Simulation summary

KTP-type KCr(PO4)F was studied in r2SCAN+U, where its electron DOS effective mass equals 3.5 m_e, its effective density of states in the conduction band at 300 K equals 1.6e+20 cm⁻³, its energy of the next same-spin conduction band above the lowest conduction band equals 0.00 eV, its energy of the opposite-spin conduction band minimum above the CBM equals 1.05 eV, its effective mass (holes) equals 11 m_e and its hole density-of-states effective mass equals 8.3 m_e.
Li3LaTe3 (R-3) was studied in HSE, where its calculated VBM–CBM gap equals 2.6 eV.
Within r²SCAN, SrRhF6 (R-3) is found to have an enthalpy of formation of -2.7 eV/atom.
Ag2ScInSe4 (I-4) was studied in HSE, where its calculated VBM–CBM gap equals 2.2 eV.